Computed values

At the DFT-PBE level, RuNbO$_4$ (space group #65) shows a formation energy of -1.8 eV per atom.
At the DFT-r2SCAN level, CsFeMo2O8 (space group P-3m1) shows a formation energy of -2.1 eV per atom.
According to PBE+D3(BJ), Janus SnSSe (space group P3m1) has a formation energy of -0.5 eV per atom.
At the SevenNet-l3i5 (machine-learned potential) level, KCaCl3 (space group Pm-3m) shows a formation energy of -2.2 eV per atom. Experiment gives KCaCl3 (orthorhombic, Pnma) a formation enthalpy of -1244.3 kJ/mol (298 K).
According to DFT-PBEsol, Ca2BiNbO6 (space group P4/mmm) (remark: doubtful: it includes the strain energy of another functional's geometry) has a formation energy of -2.2 eV per atom.
According to PET-OMat-S (machine-learned potential), Ag$_6$GeWS$_8$ (space group #6) has a formation energy of -0.3 eV per atom.
According to MACE-MPA-0 (machine-learned potential), In$_2$AlP$_2$As (space group #156) has a formation energy of -0.3 eV per atom.
According to DFT-PBE, Cd$_2$Zn$_2$S$_3$Se (space group #6) has a formation energy of -0.7 eV per atom.
According to PET-OMat-S (machine-learned potential), LaNdH$_6$ (space group #166) has a formation energy of -0.6 eV per atom.
At the DFT-PBEsol level, Sc$_4$InN$_5$ (space group #139) shows a formation energy of -1.6 eV per atom.
According to DFT-PBEsol, SnSi2Ge3 (space group Cm) (Cm order with 44% unlike pairs) has a formation energy of 0.1 eV per atom.
According to DFT-r2SCAN, LaFe$_5$ (space group #191) has a formation energy of 0.1 eV per atom.
According to DFT-PBEsol, V$_2$TaWC$_4$ (space group #12) has a formation energy of -0.4 eV per atom.
At the MACE-MPA-0+D3(BJ) (machine-learned potential) level, Se$_5$O (space group #5) shows a formation energy of -0.1 eV per atom.
At the DFT-r2SCAN level, Zr$_4$Ta$_4$SiCN$_4$ (space group #21) (remark: doubtful: it includes the strain energy of another functional's geometry) shows a formation energy of -0.9 eV per atom.
At the MACE-MPA-0 (machine-learned potential) level, NdFe3B4 (space group Pm) shows a formation energy of -0.2 eV per atom.
According to DFT-r2SCAN, BaMgF$_2$Cl$_2$ (space group #8) has a formation energy of -3.3 eV per atom.
At the DFT-PBEsol level, Al5GaAs6 (space group P31m) (remark: doubtful: it includes the strain energy of another functional's geometry) shows a formation energy of -0.4 eV per atom.
At the DFT-PBE level, Al$_3$Ti$_2$ (space group #166) shows a formation energy of -0.1 eV per atom.
According to DFT-PBE, TaNbO$_5$ (space group #107) has a formation energy of -2.6 eV per atom.
According to PET-OMAD-S+D3(BJ) (machine-learned potential), In$_3$PAs$_2$ (space group #5) (ordered C2 structure with 50% unlike-atom pairs) has a formation energy of -0.1 eV per atom.
According to PBEsol+D3(BJ), AlGaSbAs (space group #8) (remark: doubtful: it includes the strain energy of another functional's geometry) has a formation energy of -0.1 eV per atom.
According to rev-vdW-DF2, Hf2NbMoC4 (space group R3m) (remark: doubtful: it includes the strain energy of another functional's geometry) has a formation energy of -0.7 eV per atom.
According to DFT-PBEsol, Ge2HfTiO6 (space group Fm-3m) has a formation energy of -2.1 eV per atom.